First-principles data

PBEsol run on CuPt-ordered GaAs0.5Sb0.5, constrained to the Al2AsSb lattice (remark: doubtful) finished: D(E) averaged from about 0.2 eV below to about 0.2 eV above EF = 0.029 states/eV per atom
LDA run on Ni6BAs2 (space group P-62m) finished: D(E) averaged from about 0.2 eV below to about 0.2 eV above EF = 0.248 states/eV per atom